First-principles data

Within r2SCAN, BeHg<sub>3</sub>Se<sub>2</sub>Te<sub>2</sub> (Cmm2, #35) is found to have a formation energy from the elements of -0.29 eV atom⁻¹.
AuGeSb (P2<sub>1</sub>3, #198) was studied in BEEF-vdW, where its formation energy from the elements equals 0.05 eV atom⁻¹.
CaZnGa<sub>4</sub>O<sub>8</sub> (F-43m, #216) was studied in WC, where its formation energy from the elements equals -2.01 eV atom⁻¹.
Within rev-vdW-DF2, Hg<sub>3</sub>Mg<sub>3</sub>S<sub>5</sub>Te (P3m1, #156) is found to have a formation energy from the elements of -0.82 eV atom⁻¹.
Within TPSS, Y4NO3 (Pm-3m) is found to have a formation energy from the elements of -2.71 eV atom⁻¹.
BaPtCu (P-6m2, #187) was studied in rSCAN (remark: doubtful: it includes the strain energy of another functional's geometry), where its formation energy from the elements equals -0.47 eV atom⁻¹.
Within SevenNet-l3i5 (machine-learned potential), Ta<sub>3</sub>Zr<sub>2</sub>CN<sub>4</sub> (P3m1, #156) is found to have a formation energy from the elements of -1.06 eV atom⁻¹.
Within r2SCAN, Ga<sub>2</sub>SbTe<sub>2</sub>Se<sub>2</sub> (Cm, #8) is found to have a formation energy from the elements of -0.31 eV atom⁻¹.
Within MACE-MPA-0 (machine-learned potential), LaYAuZn (P4mm) is found to have a formation energy from the elements of -0.59 eV atom⁻¹.
Ti<sub>3</sub>C<sub>2</sub>P (P6<sub>3</sub>/mmc, #194) was studied in HSE06, where its formation energy from the elements equals -1.13 eV atom⁻¹.
Within PBEsol, La<sub>2</sub>YLuO<sub>6</sub> (P2<sub>1</sub>/c, #14) is found to have a formation energy from the elements of -3.54 eV atom⁻¹.
Within r2SCAN, Sr<sub>2</sub>ZnSi (Amm2, #38) is found to have a formation energy from the elements of -0.37 eV atom⁻¹.
Sr4ZnCd (Cmmm) was studied in r2SCAN+SOC, where its formation energy from the elements equals -0.18 eV atom⁻¹.
Al<sub>2</sub>In<sub>2</sub>N<sub>2</sub>PAs (Cm, #8) was studied in r2SCAN, where its formation energy from the elements equals -0.35 eV atom⁻¹.
Within PET-MAD-S 1.6 (machine-learned potential), Lu4Se5S (Pm) is found to have a formation energy from the elements of -2.10 eV atom⁻¹.
Within r2SCAN, Ta<sub>2</sub>Sn<sub>2</sub>S<sub>7</sub>Se (P3m1, #156) (remark: doubtful: it includes the strain energy of another functional's geometry) is found to have a formation energy from the elements of -0.78 eV atom⁻¹.